formula & symmetry & case & functional & remark & result & measured \\
\hline
ordered MoS₀.₅Se₁.₅ & Imm2, No. 44 & neutral point defect V(Mo) (next to 2 S and 4 Se), 24-atom supercell, elemental reference states & rev-vdW-DF2 & - & ΔE_f 5.56 eV & - \\
Ge4H & - & sheet & LDA & - & work function Φ 4.42 eV & - \\
YTaC2 & R-3m & (11-20) surface, 4.9 Å film & LDA & - & surface energy σ 3.11 J/m2 & - \\
ordered Sn₀.₅Ge₀.₅ & R3̄m, No. 166 & point defect Sb(Sn), substituted fraction x = 1/14 & r²SCAN & - & electronic density of states near the Fermi level (within about 0.4 eV) 0.165 states/eV per atom & - \\
Nb₂SiC & P4/mmm, No. 123 & - & PET-OMAD-S (machine-learned potential) & - & E_mix (ref. NbC and NbSi, both Fm3̄m) 383.0 meV/atom & - \\
ZnSnO3 & C2/m & (001) surface, 5.9 Å film & HSE06@PBE & - & EA 5.42 eV & - \\
Sn₃S₅Se & Cm, No. 8 & 2D sheet, 2L & PET-OMat-S+D3(BJ) (machine-learned potential) & - & cleaving energy 0.33 J/m2 & - \\
CdMnSSe(112̄0) & R3m, No. 160 & 3.8 Å thick film & PBEsol & not the ground state & EA 4.36 eV & - \\
WMoSi4 & Cmmm & (100) surface, 9.0 Å film & WC & - & work function Φ 4.37 eV & - \\
Mg3Zn3Te2Se4 & Cm & - & revTPSS & doubtful: it includes the strain energy of another functional's geometry & E_mix (ref. MgZnTe₂ and MgZnSe₂, both P3m1) 7.628 meV/atom & - \\
Mn₂AlAs(100) & P2₁, No. 4 & 14.1 Å thick film & r²SCAN & - & computed electronic band gap 0.00 eV & - \\
ordered InP₀.₈As₀.₂ & Cm, No. 8 & neutral point defect V(In) (site 3 of 5), 30-atom supercell & LDA & doubtful & net spin magnetization integrated over the cell 1 Bohr magnetons & - \\
WSe2 & P63/mmc & neutral Se-on-W antisite, under -1.2% of biaxial strain in the (0001) plane, 24-atom cell, W-rich & MACE-MPA-0+D3(BJ) (machine-learned potential) & - & ΔE_f 4.69 eV & - \\
Ta2VCN2 & Amm2 & - & MACE-MPA-0 (machine-learned potential) & - & frequency of the lowest Γ-point optical mode (negative values denote imaginary frequencies) 53.60 cm^-1 & - \\
AgSbS₂ & C2/c, No. 15 & - & MACE-MPA-0 (machine-learned potential) & - & ΔE_f -0.16 eV/atom & AgSbS2 (phase not stated): formation enthalpy -103 kJ/mol (298 K, EMF) \\
ordered Zn₀.₂₅Cd₀.₇₅O & Pm3̄m, No. 221 & - & PBEsol & doubtful & electronic density of states near the Fermi level (within about 0.4 eV) 0.052 states/eV per atom & - \\
MnFeNi(110) & I4mm, No. 107 & 8.6 Å thick film & MEAM (force field) & - & surface energy σ 1.94 J/m2 & - \\
BiSbTe3 & P21/m & - & PET-MAD-S 1.6+D3(BJ) (machine-learned potential) & - & V/N 34.1 Å³ per atom & - \\
BaFe2PbO6 & P4/mmm & F substituting for O (6-fold site), 16.7% F & LDA & - & electronic density of states near the Fermi level (within about 0.4 eV) 0.297 states/eV per atom; spin polarization around the Fermi energy -38.84 %; net spin magnetization integrated over the cell 6.622 Bohr magnetons; maximum spin magnetic moment on a single atom 2.738 Bohr magnetons & - \\
HfNi2Si2 & I4/mmm & Ti substituting for Hf, 1 in 5 & PBEsol & - & electronic density of states near the Fermi level (within about 0.4 eV) 0.558 states/eV per atom & - \\
beta-Si₃N₄(0001) & - & 7.3 Å thick film & SCAN & doubtful: it includes the strain energy of another functional's geometry & surface energy σ 3.06 J/m2 & Si3N4 (phase not stated): mean surface energy 1.8 J/m² (clean powder surface) \\
ZrSi2 & Cmcm & neutral Zr vacancy, 54-atom cell & r²SCAN & - & mean outward NN displacement Δr around the defect -0.122 Å; largest atomic shift in the host crystal 0.189 Å & - \\
Sc₂InAl₂N₅ & R3̄m, No. 166 & - & PBEsol & - & computed largest eigenvalue gap in the neighborhood of the Fermi level 1.352 eV; computed HOMO-LUMO energy gap ΔE_HL 1.352 eV & - \\
ZrSi₂N₄ & Pm, No. 6 & - & PBE & - & computed largest eigenvalue gap in the neighborhood of the Fermi level 2.140 eV; computed HOMO-LUMO energy gap ΔE_HL 2.140 eV & - \\
WSn₂(0001) & P6₂22, No. 180 & 15.0 Å thick film & r²SCAN & - & surface energy σ 0.96 J/m2 & - \\
W₃S₄Se₂ & Cm, No. 8 & 2D sheet, thickness 1 layer & HSE06@PBE & doubtful & ionization energy 5.40 eV & - \\
CsKH₂F₄ & I422, No. 97 & - & SevenNet-0 (machine-learned potential) & - & largest normal-mode wavenumber at the simulation cell's Brillouin-zone center 1479 cm^-1 & - \\
Al₂B₄P₃N₃ & C2, No. 5 & - & MACE-MPA-0 (machine-learned potential) & - & V/N 10.6 Å³ per atom & - \\
3R-NbSe₂ & R3m, No. 160 & 2D sheet, 3L & rev-vdW-DF2 & doubtful: the k-mesh, or the interpolation on it, may be too coarse & electronic density of states near the Fermi level (within about 0.2 eV) 0.912 states/eV per atom & - \\
InSn₂(100) & P2₁, No. 4 & 8.9 Å thick film & PBE & - & surface energy σ 0.30 J/m2 & - \\
PbSnSSe(112̄0) & R3m, No. 160 & 4.3 Å thick film & PBE & - & avg. NN distance r_NN 2.693 Å; distance between the top and bottom atomic planes of the slab 2.102 Å; shortest nearest-neighbor distance 2.624 Å & - \\
Na₃Cl₂Br & P6̄m2, No. 187 & neutral point defect V(Na) (next to 6 Cl), 24-atom supercell & PBE & doubtful: the moment doesn't fit the electron count, so bands are partly filled on this k-mesh & net spin magnetization integrated over the cell 0.777 Bohr magnetons; maximum spin magnetic moment on a single atom 0.132 Bohr magnetons & - \\